DFT results

Cu1 Sr2(100) surface in No. 139, film thickness 9.5 Å by r2SCAN+D3(BJ) -> DOS near E$_{F}$ (about ±0.2 eV) 0.926 states/eV per atom
Al3 O2 Sc9 in No. 164, tin-for-aluminum substitution (Sn$_\text{Al}$) (site 1 of 2), 1 out of 6 by r2SCAN -> DOS near E$_{F}$ (about ±0.4 eV) 0.861 states/eV per atom
Hf3 S5 Se3 Ti1, two-dimensional crystal by HISS -> ionization energy 6.59 eV
Sb1 Sc2 Se1(001) surface in No. 59, film thickness 6.9 Å by r2SCAN -> vacuum work function 4.48 eV
In2AlN2As in Imm2 by PBEsol -> average volume per atom 17.1 Å³/atom
Pt1 Se4 Te1 in No. 12, two-dimensional crystal, 1 ML by HSE06+BSE -> exciton binding energy (lowest direct state) 0.433 eV
Mg1 O4 V2 in No. 160, gold-for-magnesium substitution (Au$_\text{Mg}$) (4-fold site), 1 out of 4 by PBEsol+DMFT -> largest paramagnetic-state d-shell local moment at long times 1.945 μ_B, maximum instantaneous local moment of a d shell 2.160 μ_B
Ag8 Ca3 Ga1 in No. 8, neutral calcium vacancy (V$_\text{Ca}$) (next to 12 Ag, 3 Ca and 1 Ga), cell size N$_{atoms}$ = 36 by PBEsol -> DOS near E$_{F}$ (about ±0.4 eV) 0.422 states/eV per atom
HfTi2C in Cmmm, (100) surface, 4.6 Å film by mBEEF -> vacuum work function 3.97 eV
Ir7 Si6 Ti4 in No. 229, magnesium-for-titanium substitution (Mg$_\text{Ti}$), 1 out of 8 by PET-OMAD-S (machine-learned potential) -> energy of substitution 0.71 eV
Cs2NaBiCl6 in Fm-3m, Se substituting for Cl, 1 in 18 by HSE06 (remark: doubtful: the cell's symmetry or starting geometry may have kept it from a lower structure) -> theoretical occupied-unoccupied gap 0.000 eV
C2 N1 Ti6 in No. 136 by PBEsol -> bulk elastic modulus 204 GPa
Sc5As2Se2 in Cmce, V substituting for Sc (next to 4 As and 2 Se), 1 in 20 by PET-OMAD-S (machine-learned potential) -> energy of substitution 1.23 eV
Pb7 Ru1 Sn1 in No. 174 by MACE-MPA-0 (machine-learned potential) -> Debye temperature (elastic) 94.30 K
Ba1 Ga9 Ir2 in No. 191, ruthenium-for-iridium substitution (Ru$_\text{Ir}$), 1 out of 4 by HSE06 -> DOS near E$_{F}$ (about ±0.4 eV) 0.153 states/eV per atom
Cl1 Gd1 O3 Se1(010) surface in No. 62, film thickness 10.5 Å by HISS -> electron affinity χ 2.35 eV
Cu1 Pt3 Y2(10-10) surface in No. 194, film thickness 4.7 Å by HSE06 -> theoretical VBM–CBM gap 0.00 eV
Al7 As2 P4 Sb1 in No. 160, neutral phosphorus vacancy (V$_\text{P}$) (site 3 of 4), cell size N$_{atoms}$ = 56 by LDA (remark: doubtful) -> total spin magnetic moment of the cell 0.333 μ_B, highest spin magnetic moment among all atomic sites 0.072 μ_B
orthorhombic indium(II) sulfide by PBEsol -> ΔE$_{f}$ -0.53 eV/atom [experimental value: formation enthalpy = -33 kcal/mol (298 K)]
Hf5 N4 O6 Zr1 in No. 8, neutral hafnium vacancy (V$_\text{Hf}$) (site 3 of 5), 32-atom simulation cell, with respect to the elemental phases by AM05 (remark: doubtful: it includes the strain energy of another functional's geometry) -> formation enthalpy 13.51 eV
Co1 Ti4(100) surface in No. 87, film thickness 3.5 Å by BEEF-vdW (remark: doubtful: it includes the strain energy of another functional's geometry) -> surface formation energy 2.11 J/m²
V2CoNiSi2 in R-3m, (11-20) surface, 5.7 Å film by r2SCAN -> net magnetization 0.59 μB per atom
Al2 Ge1 Mg1 N4 in No. 6, sulfur-for-nitrogen substitution (S$_\text{N}$) (next to 1 Al, 1 Ge and 2 Mg), 1 out of 16 by LDA -> total spin magnetic moment of the cell 0.926 μ_B, highest spin magnetic moment among all atomic sites 0.438 μ_B
In1 Nb1 O3 in No. 148, two-dimensional crystal, 1 ML by r2SCAN+rVV10 -> electron affinity χ 3.28 eV
Ge5 Se3 Sn3 Te5 in No. 6, neutral tellurium vacancy (V$_\text{Te}$) (site 5 of 5), cell size N$_{atoms}$ = 32 by HSE06 -> theoretical occupied-unoccupied gap 0.000 eV
Cs2RbGaF6 in Fm-3m, neutral Cs-on-Rb antisite, 40-atom cell by HSE06 -> theoretical largest gap near E$_{F}$ 8.330 eV, theoretical occupied-unoccupied gap 8.330 eV
beta-gallium sesquiselenide in No. 9, nickel-for-gallium substitution (Ni$_\text{Ga}$) (site 2 of 2), 8.33% Ni-doped by HSE06 (remark: doubtful) -> theoretical largest gap near E$_{F}$ 0.614 eV [experimental value: undoped Ga2Se3 (β, Cc): band gap = 2.04 eV (77 K, indirect, electroabsorption)]
Bi5 Hf1 La3 in No. 193, strontium-for-lanthanum substitution (Sr$_\text{La}$), 1 out of 12 by HSE06 -> DOS near E$_{F}$ (about ±0.4 eV) 0.270 states/eV per atom
Au3 Pt1(100) surface in No. 139, film thickness 4.1 Å by r2SCAN -> surface formation energy 1.33 J/m²
CaMg2Cu4 in I4/mmm, neutral Cu vacancy, 28-atom cell, from the pure elements by r2SCAN+D3(BJ)-ATM -> formation enthalpy 0.68 eV
C5 Hf4 Mo1 in No. 166, neutral carbon self-interstitial (C$_\text{i}$), cell size N$_{atoms}$ = 30 by r2SCAN -> DOS near E$_{F}$ (about ±0.4 eV) 0.203 states/eV per atom
beta-sodium azide, neutral sodium vacancy (V$_\text{Na}$), cell size N$_{atoms}$ = 32 by r2SCAN+D3(BJ)-ATM -> total spin magnetic moment of the cell 1 μ_B, highest spin magnetic moment among all atomic sites 0.044 μ_B